Task: estimate the r2SCAN+rVV10 result for Fr2PtI6 [Fm-3m].
Answer: mean Fr Bader volume 41.8 Å^3, mean Pt Bader volume 18.6 Å^3 and mean I Bader volume 45.0 Å^3